Calculated properties

Compound & Symmetry & System & Functional & Remark & ε(0) \\
\hline
Ga$_{2}$S$_{2}$Te & I4$_{1}$md, no. 109 & biaxial ε$_{∥}$ = -0.75%, (110) plane & DFT (r2SCAN) & - & 8.4 \\
triclinic MgIn2SeSTe2 & No. 1 & - & DFT-PBEsol & doubtful & 11.1 \\